DFT results

Q: What does r2SCAN meta-GGA give for the (201) GaNiY surface (space group Pnma) (ISPIN = 1)?
A: The work function Φ is 3.47 eV.

Task: estimate the r2SCAN meta-GGA result for the (211) A15 IrMo<sub>3</sub> surface.
Answer: work function Φ 4.53 eV

Q: What does r2SCAN meta-GGA give for the (113) surface of Hf4MnOs2Ir (space group P4/mmm) (no spin)?
A: The work function Φ is 4.13 eV.

Task: estimate the r2SCAN meta-GGA result for the (0001) Ca<sub>3</sub>Hf<sub>5</sub>N<sub>10</sub>Zr<sub>2</sub> surface (space group R-3m).
Answer: work function Φ 3.19 eV

Q: What does r2SCAN meta-GGA give for the (001) Ir<sub>4</sub>Na<sub>2</sub>Si<sub>4</sub>Th surface (space group I4/mmm)?
A: The work function Φ is 2.12 eV.

Q: What does r2SCAN+rVV10 give for the (105) Ag<sub>2</sub>Pd surface (space group I4/mmm)?
A: The work function Φ is 4.59 eV.

Task: estimate the r2SCAN meta-GGA result for the (103) surface of ZrPd2 (space group I4/mmm).
Answer: work function Φ 4.05 eV

Task: estimate the GGA-PBEsol result for the (0001) surface of Li2MgNi2 (space group R-3m) (no spin).
Answer: work function Φ 3.21 eV

Q: What does GGA-PBEsol give for the (10-16) GaPd<sub>2</sub>Y surface (space group P6<sub>3</sub>/mmc)?
A: The work function Φ is 3.57 eV.

Task: estimate the r2SCAN meta-GGA result for the (130) O<sub>6</sub>SrY<sub>4</sub> surface (space group Cmcm).
Answer: work function Φ 2.99 eV

Task: estimate the r2SCAN meta-GGA result for the (100) Ni<sub>9</sub>WZn<sub>2</sub> surface (space group I4/mmm).
Answer: work function Φ 4.74 eV

Q: What does r2SCAN meta-GGA give for the (102) B<sub>2</sub>FeSiTa<sub>4</sub> surface (space group I4/mcm)?
A: The work function Φ is 4.18 eV.